First-principles data

Calculations on GaB2NAs2 (P3m1, No. 156) with PET-OMAD-S (machine-learned potential) yield a V/N of 13.0 A^3/atom.

Calculations on HfNb3Mo2N6 (P3m1, No. 156) with DFT-HSE06 yield a calculated electronic band gap of 0.00 eV.